h-BN in P63/mmc, C on B's site next to interstitial H, at the measured lattice, charge +1, spin 1/2, about C3v symmetry, nucleus: N with 3 B at 1.47 Å, 1.79 Å from the atom with the most spin by DD-PBE0 on HSE06 geometries (remark: this charge is never the stable one) => isotropic ¹⁴N hyperfine coupling a 13.1 MHz, axial ¹⁴N hyperfine coupling b (A∥ = a + 2b) 5.96 MHz, quadrupole coupling eQVzz/h of ¹⁴N 0.80 MHz, net spin on the atom (in its Voronoi cell) 0.107 electrons
AlN, C_{N}–Mg_{Al} complex, charge +1, spin 1/2, about C1 symmetry, nucleus: N with 4 Al at 1.85 to 1.90 Å, 3.09 Å from the atom with the most spin by DD-PBE0 on HSE06 geometries (remark: this charge is never the stable one) => isotropic ¹⁴N hyperfine coupling a 7.18 MHz, axial ¹⁴N hyperfine coupling b (A∥ = a + 2b) 2.25 MHz, quadrupole coupling eQVzz/h of ¹⁴N -0.33 MHz, net spin on the atom (in its Voronoi cell) 0.041 electrons
wurtzite GaN in P63mc, Co on Ga's site, charge +1, spin 5/2, about C3v symmetry, nucleus: N with 1 Co at 1.91 Å and 3 Ga at 1.98 to 1.99 Å, 1.91 Å from the atom with the most spin, mean of 3 alike by DD-PBE0 on HSE06 geometries => isotropic ¹⁴N hyperfine coupling a 6.64 MHz, axial ¹⁴N hyperfine coupling b (A∥ = a + 2b) 1.83 MHz, quadrupole coupling eQVzz/h of ¹⁴N 0.18 MHz, net spin on the atom (in its Voronoi cell) 0.359 electrons
beta-Si3N4 in P63/m, C on Si's site next to Hf on Si's site, charge +1, spin 1/2, about C1 symmetry, nucleus: N with 3 Si at 1.74 to 1.75 Å, 2.89 Å from the atom with the most spin by DD-PBE0 on HSE06 geometries => isotropic ¹⁴N hyperfine coupling a 4.23 MHz, axial ¹⁴N hyperfine coupling b (A∥ = a + 2b) 2.73 MHz, quadrupole coupling eQVzz/h of ¹⁴N -1.96 MHz, net spin on the atom (in its Voronoi cell) 0.046 electrons